At the DD-RSH-CAM level, an O interstitial defect (O_i) in ordered Ga0.25Al0.75P (P-43m) (ordered alloy) shows a minimum O–P interatomic distance in charge state 0 of 1.57 Å and a minimum O–Al interatomic distance in charge state -2 of 1.82 Å.